DFT results

According to HSE, orthorhombic YNi$_2$B$_2$ (Fddd, No. 70) (+2% strain along [001], no Poisson relaxation) has a density of states N(E) averaged over approximately E$_F$ ± 0.2 eV of 0.375 states/eV per atom, a strain energy of 3.666 meV/atom and a stress along the uniaxial loading direction (positive for tension) of 4.666 GPa.
At the DFT-LDA level, Ta4V5 (P-3m1) shows a density of states N(E) averaged over approximately E$_F$ ± 0.2 eV of 1.629 states/eV per atom.
According to r²SCAN, tetragonal MoRh$_6$Sn (P4/mmm, No. 123) ((001) plane strained biaxially by -1%) has a density of states N(E) averaged over approximately E$_F$ ± 0.2 eV of 0.574 states/eV per atom, a strain energy of 3.943 meV/atom and a mean in-plane stress (negative in compression) of -4.255 GPa.
According to GGA-PBEsol, trigonal BaPbAu$_2$As$_2$ (P$\bar{3}$m1, No. 164) ((11$\bar{2}$0) plane strained biaxially by -0.8%) has a density of states N(E) averaged over approximately E$_F$ ± 0.2 eV of 0.155 states/eV per atom, a strain energy of 1.064 meV/atom and a mean in-plane stress (negative in compression) of -0.850 GPa.
According to r²SCAN, HfTi3C2N2 (Pmmm) (+1% biaxial strain in the (001) plane) has a density of states N(E) averaged over approximately E$_F$ ± 0.2 eV of 0.291 states/eV per atom, a strain energy of 3.770 meV/atom and a mean in-plane stress (negative in compression) of 5.881 GPa.
According to mBEEF, Hf3AlN (Cmcm) has a density of states N(E) averaged over approximately E$_F$ ± 0.2 eV of 0.469 states/eV per atom.
At the WC level, Sc3As2Se (P-3m1) shows a density of states N(E) averaged over approximately E$_F$ ± 0.2 eV of 0.297 states/eV per atom.
At the GGA-PBEsol level, tetragonal V$_6$WFe (P4/mmm, No. 123) shows a density of states N(E) averaged over approximately E$_F$ ± 0.2 eV of 0.995 states/eV per atom.
At the MS-PBEl level, rhombohedral Ag$_2$AuSn$_4$ (R$\bar{3}$m, No. 166) (2.5 GPa) shows a density of states N(E) averaged over approximately E$_F$ ± 0.2 eV of 0.414 states/eV per atom.
At the GGA-PBEsol level, orthorhombic ordered TiSi$_{0.5}$Ge$_{0.5}$ (Pmmm, No. 47) shows a density of states N(E) averaged over approximately E$_F$ ± 0.2 eV of 0.593 states/eV per atom and an average band velocity magnitude at E$_F$ of 3.724 10⁵ m/s.
According to vdW-DF-cx, V2AlC (R3m) has a density of states N(E) averaged over approximately E$_F$ ± 0.2 eV of 0.535 states/eV per atom and an average band velocity magnitude at E$_F$ of 3.220 10⁵ m/s.
According to MS-PBEl, BaNbS3 (Pm-3m) (+0.5% biaxial strain in the (001) plane) has a density of states N(E) averaged over approximately E$_F$ ± 0.2 eV of 0.286 states/eV per atom, a strain energy of 0.419 meV/atom and a mean in-plane stress (negative in compression) of 0.737 GPa.
According to MS-PBEl, monoclinic TiZrVTe$_6$ (Cm, No. 8) ((001) plane strained biaxially by -0.8%) has a density of states N(E) averaged over approximately E$_F$ ± 0.2 eV of 0.326 states/eV per atom, a degree of spin polarisation around E$_F$ of 31.58 % and a highest spin magnetic moment among all atomic sites of 1.777 μ_B.
At the GGA-PBEsol level, Pd2Ni3B2 (C2/m) shows a density of states N(E) averaged over approximately E$_F$ ± 0.2 eV of 0.454 states/eV per atom.
At the GGA-PBEsol level, Nb2Co7 (C2/m) (-0.8% biaxial strain in the (100) plane) shows a density of states N(E) averaged over approximately E$_F$ ± 0.2 eV of 1.516 states/eV per atom, a degree of spin polarisation around E$_F$ of -43.08 %, a highest spin magnetic moment among all atomic sites of 0.893 μ_B, a strain energy of 1.230 meV/atom and a mean in-plane stress (negative in compression) of -1.829 GPa.
According to MS0, tetragonal ordered Rb$_{0.5}$K$_{0.5}$CuF$_3$ (I422, No. 97) (4 GPa) has a density of states N(E) averaged over approximately E$_F$ ± 0.2 eV of 0.335 states/eV per atom and a highest spin magnetic moment among all atomic sites of 0.000 μ_B.
According to LDA (VWN), orthorhombic TaNbCo$_3$Ni$_3$ (Amm2, No. 38) has a density of states N(E) averaged over approximately E$_F$ ± 0.2 eV of 0.830 states/eV per atom and a highest spin magnetic moment among all atomic sites of 0.000 μ_B.
At the HSE level, tetragonal MnPt$_5$Ga$_4$ (P4/mmm, No. 123) shows a density of states N(E) averaged over approximately E$_F$ ± 0.2 eV of 0.245 states/eV per atom, a degree of spin polarisation around E$_F$ of 5.67 % and a highest spin magnetic moment among all atomic sites of 4.372 μ_B.
At the vdW-DF2 level, orthorhombic AgBi (Pmma, No. 51) (same cell size and shape as CuBi) shows a density of states N(E) averaged over approximately E$_F$ ± 0.2 eV of 0.344 states/eV per atom.
At the GGA-PBEsol level, hexagonal Mg$_4$Pt$_2$GaSn (P$\bar{6}$m2, No. 187) (+0.5% axial strain in the [1$\bar{1}$00] direction) shows a density of states N(E) averaged over approximately E$_F$ ± 0.2 eV of 0.185 states/eV per atom, a strain energy of 0.140 meV/atom and a stress along the uniaxial loading direction (positive for tension) of 0.501 GPa.
According to TASK, tetragonal MnFe$_3$Pt (I4mm, No. 107) has a density of states N(E) averaged over approximately E$_F$ ± 0.2 eV of 0.446 states/eV per atom, a degree of spin polarisation around E$_F$ of -46.03 % and a highest spin magnetic moment among all atomic sites of 3.700 μ_B.
According to DFT-LDA, MoPt2-type VNi$_2$ ((001) plane strained biaxially by +2.4%) has a density of states N(E) averaged over approximately E$_F$ ± 0.2 eV of 0.934 states/eV per atom and an average band velocity magnitude at E$_F$ of 3.298 10⁵ m/s.
At the vdW-DF-cx level, tetragonal Lu$_4$ZrAg$_5$ (P4/mmm, No. 123) shows a density of states N(E) averaged over approximately E$_F$ ± 0.2 eV of 0.782 states/eV per atom.
At the r²SCAN level, orthorhombic Ta$_2$C$_3$ (Cmcm, No. 63) shows a density of states N(E) averaged over approximately E$_F$ ± 0.2 eV of 0.290 states/eV per atom.